| Formula | Case | Functional | Remark | Result |
|---|---|---|---|---|
| gaseous InF(NH2)2 | name: diamidofluoroindium | ωB97M-V//ωB97X-D3(BJ) | not checked against measurements | vertical ionization energy 9.98 eV; adiabatic ionization energy 9.06 eV; adiabatic electron affinity 0.97 eV; anion vertical detachment energy 2.06 eV |
| gaseous AlCl2(OH) | name: dichloro(hydroxo)aluminium | r2SCAN-D4//ωB97X-D3(BJ) | not checked against measurements | vertical ionization energy 11.18 eV; adiabatic ionization energy 10.94 eV; adiabatic electron affinity 1.03 eV; anion vertical detachment energy 2.30 eV |
| gaseous BMe3(PH3) | name: trimethyl(phosphine)boron | ωB97M-V//ωB97X-D3(BJ) | not checked against measurements | vertical ionization energy 9.85 eV; adiabatic ionization energy 8.71 eV |
| gaseous Ni(EtCp)(OH) | name: (ethylcyclopentadienyl)(hydroxo)nickel | PBE0-D3(BJ)//ωB97X-D3(BJ) | not checked against measurements | vertical ionization energy 7.93 eV; adiabatic ionization energy 7.68 eV |